Simulation summary

r²SCAN+rVV10 with HSE06 band edges run on Ru (0001)/scheelite-structured HfGeO4 (001) interface finished: φBn = 2.07 eV
r²SCAN+rVV10 run on cubic LiBr (110)/tetragonal BaSrTi2O6 (100) [perovskite (110)], lattice match 3 finished: interface separation energy = 1.18 J/m2, minimum atom–atom distance between film and substrate = 1.80 Å, interface dipole (ID) = -0.203 eV
a dielectric-dependent hybrid + SOC run on Ca0.5Pb0.5TiO3/NaSbO3 on LaAlO3(001) (remark: this method failed a lab check: barrier for electrons) finished: conduction band offset (NaSbO3 relative to Ca0.5Pb0.5TiO3) = -0.655 eV
r2SCAN run on copper containing dissolved technetium finished: concentration derivative of the stacking fault energy = 0.608 mJ/m² per at.%, γ_SFE (pure host metal) = 51.1 mJ/m², volume change per solute atom = 4.33 Å3
r²SCAN+rVV10 with HSE06 band edges run on antifluorite Li2O (111)/antifluorite Na2Te (111) interface finished: valence band offset (Li2O relative to Na2Te) = -1.20 eV, conduction band offset (Li2O relative to Na2Te) = 2.75 eV
r²SCAN+rVV10 run on tetragonal MgF2 (101)/rhombohedral MgB9N (0001) finished: interface separation energy = 0.806 J/m2, minimum atom–atom distance between film and substrate = 1.94 Å, interface dipole (ID) = 0.0291 eV
r²SCAN+rVV10 run on Fm-3m MgO(100) on F-43m ScNiSb(110) finished: interface separation energy = 0.822 J/m2, minimum atom–atom distance between film and substrate = 2.25 Å, interface dipole (ID) = -1.85 eV
r²SCAN+rVV10 with HSE06 band edges run on Fm-3m CaF2(111) on P63/m LaBr3(10-10) finished: valence band offset (CaF2 relative to LaBr3) = -1.74 eV, conduction band offset (CaF2 relative to LaBr3) = 3.35 eV
r²SCAN+rVV10 with HSE06 band edges run on hexagonal BN (0001)/cubic ZnSe (110) interface finished: valence band offset (BN relative to ZnSe) = -0.870 eV, conduction band offset (BN relative to ZnSe) = 2.31 eV
r²SCAN+rVV10 run on cubic GaP (110)/orthorhombic InPO4 (112), lattice match 2 finished: interface separation energy = 0.811 J/m2, minimum atom–atom distance between film and substrate = 1.67 Å, interface dipole (ID) = -0.783 eV
r2SCAN run on V solute in Ni at 600 K finished: grain boundary segregation free energy = -0.190 eV, segregation energy at the most favourable site = -0.264 eV, volume change per solute atom = 1.74 Å3
r²SCAN+rVV10 run on cubic GaAs (100)/c-BN (100) finished: interface separation energy = 2.17 J/m2, minimum atom–atom distance between film and substrate = 1.89 Å, interface dipole (ID) = -1.28 eV